DFT results

Bi1 In2 Sb1 in P4mm
functional: DFT-PBE
density of states within about 0.4 eV of the Fermi level: 0.319 states/eV per atom

Ta3Nb3As2P4 in Cm
functional: DFT-PBE
density of states within about 0.4 eV of the Fermi level: 0.242 states/eV per atom

As2 Cu2 Sr1 in P-3m1
functional: SCAN
density of states within about 0.4 eV of the Fermi level: 0.608 states/eV per atom

Si4 Ta1 Ti3 in Pmmm, substitutional arsenic on the silicon site (As_Si) (site 2 of 2), 12.5% As
functional: SCAN
density of states within about 0.4 eV of the Fermi level: 0.505 states/eV per atom

C2 Hf3 N2 Zr1 in Pmm2, substitutional oxygen on the nitrogen site (O_N) (next to 6 Hf), 12.5% O
functional: DFT-PBEsol
density of states within about 0.4 eV of the Fermi level: 0.231 states/eV per atom

Nb2W2S5Se3 in P3m1, neutral Nb-on-W antisite (next to 3 S and 3 Se), 48-atom cell
functional: r²SCAN+D3(BJ)
remark: doubtful: the cell isn't fully relaxed
density of states within about 0.4 eV of the Fermi level: 0.414 states/eV per atom

ordered CaAs0.5P2.5 in Cm
functional: optB88-vdW
density of states within about 0.4 eV of the Fermi level: 0.065 states/eV per atom
energy of mixing from CaAs3 and CaP3 in the C2/m structure: 21.80 meV/atom

Co1 Fe3 Ni2 in P3m1
functional: DFT-PBEsol
density of states within about 0.4 eV of the Fermi level: 0.957 states/eV per atom
spin polarisation near the Fermi level: -48.04 %
largest spin moment on one atom: 2.612 μB

Co1 Ni1 Si4 in R-3m, substitutional gallium on the cobalt site (Ga_Co), 1 in 4
functional: DFT-PBEsol
density of states within about 0.4 eV of the Fermi level: 0.275 states/eV per atom

Ir1 Ni1 Pt6 Si8 in Cm
functional: DFT-r2SCAN
density of states within about 0.4 eV of the Fermi level: 0.233 states/eV per atom
energy of mixing from Pt3NiSi4 and Pt3IrSi4 in the Cm structure: -0.462 meV/atom

Fe3 Li4 Mo1 P4 in Amm2, neutral vacancy on the lithium sublattice (V_Li) (next to 4 Fe and 5 P), 24-atom cell
functional: DFT-PBEsol
density of states within about 0.4 eV of the Fermi level: 0.569 states/eV per atom
spin polarisation near the Fermi level: -33.63 %
net spin moment of the cell: 6.264 μB
largest spin moment on one atom: 1.444 μB

Ni2 Sc1 in Fd-3m, neutral nitrogen interstitial defect (N_i), 24-atom cell
functional: AM05
density of states within about 0.4 eV of the Fermi level: 0.690 states/eV per atom

Se4 Sn1 Ti1 in P-3m1, under +1% of biaxial strain in the (0001) plane
functional: DFT-PBE
density of states within about 0.4 eV of the Fermi level: 0.276 states/eV per atom

Au4 In2 Rb1 in I4/mcm, neutral indium antisite on the gold site (In_Au), 28-atom cell
functional: DFT-PBEsol
density of states within about 0.4 eV of the Fermi level: 0.359 states/eV per atom

Ga3 Ti1 in Pm-3m
functional: rVV10
density of states within about 0.4 eV of the Fermi level: 0.541 states/eV per atom

B1 C2 Sc2 in I4/mmm
functional: DFT (LDA)
density of states within about 0.4 eV of the Fermi level: 0.372 states/eV per atom